DFT results

r2SCAN gives a neutral Al-on-Y antisite in YCu3Al2 (space group Cmcm) (24-atom cell, from the pure elements) an E_f of 2.18 eV.
mBEEF gives a neutral phosphorus-on-aluminum antisite in Al2 P1 Ti6 (space group P-62m) (54-atom cell, from the pure elements) (remark: doubtful: it includes the strain energy of another functional's geometry) an E_f of -2.21 eV.
r2SCAN+rVV10 predicts that a neutral Ir vacancy in Fe3Ir (space group Fm-3m) (32-atom cell, Ir-rich) has an E_f of 2.95 eV.
PBEsol gives neutral nitrogen at an interstitial site in Ag6 Al1 Mg1 (space group P-6m2) (24-atom cell, from the pure elements) an E_f of 1.17 eV.